{"formula": "non-crystalline Al2O3 with 7.2 surface OH groups per square nanometer", "case": "reaction [C3H4F3S]* + MoCl5 → Cl* + [C3H4F3S]MoCl4 at a full inhibitor layer of CF3C2H4SH (bound by CF3C2H4SH + OH* → C3H4SF3* + H2O; 2.7 per nm²), less one molecule per cell,, 1.11 nm² cell, gas at 10 Pa", "xc": "transition-state theory on optB88-vdW//r2SCAN+rVV10", "remark": "not checked against measurements; from a constrained structure, not a true saddle; one patch of a glass that a learned potential made; the products lie above the transition state; the slab has a lower form; with estimated vibrations", "log10 of the net turnover frequency in s⁻¹ at 250 °C, neglecting competing reactions": 4.1, "log10 of the net turnover frequency in s⁻¹ at 400 °C, neglecting competing reactions": 4.1, "log10 of the net turnover frequency in s⁻¹ at 550 °C, neglecting competing reactions": 4.0}
{"formula": "a free-standing (101) film of 5 cation layers cut from tetragonal (P42/nmc) HfO2", "case": "indexed on a 3.6 × 3.6 × 5.2 Å cell, with 1 × (O replaced by 2 Cl) on each face per 45 Å² cell", "xc": "r2SCAN+rVV10", "remark": "not checked against measurements", "mean interplanar spacing of cation planes 1 and 2 over both film surfaces, indexed from each surface inwards [Å]": 2.939, "mean interplanar spacing of cation planes 2 and 3 over both film surfaces, indexed from each surface inwards [Å]": 2.936}
{"formula": "amorphous InGaZnO4", "case": "In atom (bonded to 6 O; 3.76 Å from the defect) at interstitial H (charge +1; as a hydroxyl; nearest metals Ga at 2.4 Å, Zn at 2.4 Å, Zn at 2.5 Å, Zn at 2.8 Å and Ga at 2.9 Å)", "xc": "LAK on r2SCAN geometries", "remark": "such values missed their lab check, which had only other elements; a learned potential made the glass", "¹¹⁵In quadrupolar coupling constant C_Q [MHz]": 135}
{"formula": "insertion reaction MoOCl4 + SiF2 → MoO(SiClF2)Cl3 in the gas phase", "xc": "CCSD(T)//ωB97X-D3(BJ)", "remark": "the same calculation in ωB97M-V missed its lab check on transition metals' reaction enthalpies", "H(products) − H(reactants) at 298 K [kJ mol⁻¹]": -195.3}
{"formula": "α-quartz silicon dioxide", "case": "Ir(i), net spin 2 μB at charge +1 and 1 μB at charge 0, in a metastable form at charge +1", "xc": "HISS", "remark": "such values missed their lab check", "reorganization energy in charge state +1, from the optimized geometry of charge state 0 [eV]": 2.08, "HR factor, q = +1, starting at the q = 0 geometry": 86, "energy of the effective phonon mode at charge +1, 1D configuration coordinate for the +1/0 transition [meV]": 21, "reorganization energy in charge state 0, from the optimized geometry of charge state +1 [eV]": 1.93, "HR factor, q = 0, starting at the q = +1 geometry": 74, "energy of the effective phonon mode at charge 0, 1D configuration coordinate for the +1/0 transition [meV]": 22}
{"formula": "silicon-doped, cation-deficient GaN, hexagonal BN-like polymorph with planarity enforced, 18.8% dopant and 6.25% compensating vacancies on cation sites", "case": "stress-free, one quasi-random Ga36Si9N48 cell", "xc": "r2SCAN+rVV10", "remark": "not checked against measurements", "lattice parameter a [Å]": 3.232, "lattice constant c [Å]": 4.687}
{"formula": "gaseous Al(SiH3)Cl", "case": "name: chloro(silyl)aluminium", "xc": "ωB97M-V//ωB97X-D3(BJ)", "remark": "not checked against measurements", "ionisation energy (vertical) [eV]": 7.51, "adiabatic ionization potential [eV]": 6.68, "vertical electron affinity [eV]": 1.44, "EA (adiabatic) [eV]": 1.96, "first VDE of the corresponding monoanion [eV]": 2.27}
{"formula": "Ru(0001) slab with an ordered (2×2) overlayer of O adatoms in threefold hcp positions (¼ monolayer)", "case": "O atom (bonded to C, and to Ru of the surface; one of 2 alike) of intact adsorbed RuCpEt(CO)2, coverage 0.99 per nm²", "xc": "r2SCAN ΔSCF on r2SCAN+rVV10 geometries", "remark": "not checked against measurements; at best metastable, as a reacted form is lower", "core-level O 1s binding-energy shift (relative to O bonded to C in gaseous RuCpEt(CO)2, after adding the adsorbate-free surface's work function) [eV]": -2.46, "initial-state part of the O 1s shift (relative to O bonded to C in gaseous RuCpEt(CO)2, after adding the adsorbate-free surface's work function) [eV]": 0.53, "final-state (screening) part of the O 1s shift (relative to O bonded to C in gaseous RuCpEt(CO)2, after adding the adsorbate-free surface's work function) [eV]": -2.99}
{"formula": "MoOF4 + HI → MoOF3I + HF TS (protolysis, gas phase)", "case": "singlet path", "xc": "ωB97X-D3(BJ)", "absolute frequency of the imaginary mode [cm-1]": 725, "total Hirshfeld charge of the reactant 1 fragment [e]": 0.04}
{"formula": "electron-impact ion-pair formation from gas-phase AlClBr giving AlBr⁺ and Cl⁻", "xc": "r2SCAN-D4//ωB97X-D3(BJ)", "remark": "not checked against measurements", "thermochemical threshold Eth(0 K) [eV]": 8.58}
{"formula": "beta-silicon nitride", "case": "Cr(Si)", "xc": "HSE06", "closest chromium–nitrogen distance, charge state +1 [Å]": 1.76, "magnitude of the Cr displacement from its lattice site for defect charge +1 [Å]": 0.04, "closest chromium–nitrogen distance, charge state 0 [Å]": 1.79, "magnitude of the Cr displacement from its lattice site for defect charge 0 [Å]": 0.07, "closest chromium–nitrogen distance, charge state -1 [Å]": 1.88, "magnitude of the Cr displacement from its lattice site for defect charge -1 [Å]": 0.11}
{"formula": "In/Ta co-doped tetragonal HfO2 (P42/nmc) with 6.25% In and 6.25% Ta on the cation sites", "case": "stress-free, one quasi-random Hf28In2Ta2O64 cell", "xc": "r2SCAN+rVV10", "remark": "not checked against measurements", "pseudocubic short-axis length [Å]": 5.056, "intermediate pseudo-cubic cell parameter [Å]": 5.057, "long-axis lattice parameter of the pseudocubic cell [Å]": 5.199}